Simulation summary

Calculations on substitutional Ti on the Y site (TiY) in YPtPdIn (#186) (1 out of 8) with DFT-HSE06 yield a density of states within about 0.4 eV of the Fermi level of 0.483 states/eV per atom.